| crystal | case | theory | remark | result |
|---|---|---|---|---|
| 4% biaxially stretched free-standing 2H-WSe2 monolayer containing one tungsten monovacancy | - | hybrid DFT (HSE06) | not checked against measurements | E^f[D^0] with bcc W as the W reservoir 5.19 eV; formation energy in charge state 0 with the chemical potentials at the W-rich limit 5.19 eV; formation energy in charge state 0 with the chemical potentials at the Se-rich limit 3.38 eV |
| fluorine-doped silicate glass (SiOF) with 7 at% F (Si36F8O68 supercell) | reaction Si-F + HF → Si-F + HF of one molecule with one Si-F bond, at one 1.58 Å bond picked as typical, with the attacked Si bonded to F at 1.58, O at 1.60, O at 1.60 and O at 1.61 Å, and the leaving F to 1 Si, in the product | r²SCAN+rVV10 | the glass is a bond-switching model | distance of the molecule's fluorine atom from the attacked silicon atom 1.58 angstrom |
| gaseous TeOF4 | name: tetrafluorooxotellurium | ωB97M-V without VV10//ωB97X-D3(BJ) | - | net dipole moment 0.97 D |
| gallium arsenide | Zn_i, net charge +2 e | DFT-PBEsol | - | distance between Zn and its 4 nearest As neighbours 2.52 angstrom; Zn–As stretching force constant for the 4 nearest As neighbors 3.1 eV/Å²; distance between Zn and its 6 nearest Ga neighbours 2.93 angstrom; Zn–Ga stretching force constant for the 6 nearest Ga neighbors 1.4 eV/Å² |
| gallium zinc oxide (amorphous, 1 Ga per 5 Zn) | O atom (neighbours Zn at 1.82 Å (which has 3 O), Zn at 1.94 Å (4 O), Zn at 1.94 Å (4 O); 3.07 Å from the defect) at an O vacancy holding one H (charge 0; as H on metal; the missing O was bonded to 1 Ga and 3 Zn; nearest metals Ga at 1.7 Å, Zn at 2.1 Å, Zn at 2.1 Å, Zn at 2.5 Å and Ga at 3.2 Å) | HSE06 on r²SCAN geometries | a learned potential made the glass; this form is never the stable one in HSE06 | spin-up minus spin-down s-electron count in the atomic PAW sphere 0.004 electrons; p component of the local spin magnetization in the PAW sphere 0.045 electrons |
| reaction Si3H8* → SiH3SiH2* + SiH3* on Si-terminated C54-TiSi2(111) precovered with 10.3 Cl per nm² | slab cell with a surface area of 1.36 nm² | harmonic transition-state theory on optB88-vdW//rev-vdW-DF2 | the same calculation in rev-vdW-DF2 missed its lab check on clean surfaces' barriers; the surface itself rearranges; the layer rearranges into a lower form than its reference; an adsorbed state may be short-lived; it may split as it lands; the layer has a lower arrangement that the search missed; the saddle has no imaginary mode on a rigid slab; counts from the reactant's rearranged layer; the top may be too high, as its layer is in a higher form than the reactant's; may include a further rebuilding of the surface | lg(k_fwd/s⁻¹) at 200 °C -15.0; lg(k_fwd/s⁻¹) at 300 °C -10.6; lg(k_fwd/s⁻¹) at 400 °C -7.5 |
| parallel-stacked MoSe2-on-WSe2 heterobilayer in the AbA CaC configuration | sites lettered from the bottom, anions in capitals, strained to a common lattice, in an applied vertical field D/ε0, positive upward, atoms held fixed, steps are vacuum above minus below, without the applied field's own drop | DFT (LDA) | not checked against measurements | potential step at an applied field of -2 V/nm -2226.4 mV; potential step at an applied field of -1 V/nm -1101.8 mV; potential step at an applied field of -0.4 V/nm -426.9 mV; potential step at an applied field of 0 V/nm 22.7 mV; potential step at an applied field of 0.4 V/nm 472.4 mV; potential step at an applied field of 1 V/nm 1147.0 mV |
| wurtzite ZnO with 25% Cd on the cation sublattice | (0001)-oriented film at -2% biaxial strain, single Zn36Cd12O48 special quasirandom structure | DFT (r2SCAN) | the same calculation in r2SCAN+rVV10 missed its lab check | ordinary component of the high-frequency dielectric tensor, E ⊥ c 4.95; electronic dielectric constant along [0001] 5.10 |